{"compound": "thermal ALD of Mo on Mo(110) from Mo((CH3)3CN)2Cl2, then H2O", "system": "doses: 10 Pa for 2 s then 100 Pa for 10 s, with 5 s purges", "method": "a mean-field microkinetic model on r²SCAN+rVV10//rev-vdW-DF2 (worse than guessing on published processes)", "remark": "this model missed its lab check; the model has no sink for the precursor's carbon, so any that stays limits growth; saturation is unsure, as dense layers rebuild the surface; no growth of Mo, with solid MoO2 favoured; that may be false, as this functional puts deposition too far uphill", "net Mo growth per cycle (400 °C) [atoms/nm²]": 0.00}